DFT results

reaction SiH$_{2}$I$_{2}$* → SiH$_{2}$I* + I* on Si-terminated CoSi$_{2}$(111) precovered with 3.4 acac per nm², 1.49 nm² cell, acac: acetylacetonate by rev-vdW-DF2 (remark: the layer has a lower arrangement that the search missed; the surface itself rearranges; counts from the reactant's rearranged layer; the top may be too high, as its layer is in a higher form than the reactant's; the barrier may be too low, as DFT didn't follow the whole path; a lower path may have been missed) → Si-I distance in the transition state (breaking bond) 2.75 Å, magnitude of the transition state's imaginary frequency (rigid slab) 153 cm-1, net Bader charge on the adsorbate in the transition state -0.21 e, zero-point correction to the forward barrier 0.01 eV